DFT results

Crystal & Space group & Theory & Remark & Formation energy from the elements [eV per atom] \\
\hline
Sc3CoN & Pm-3m & WC & doubtful: it includes the strain energy of another functional's geometry & -0.9 \\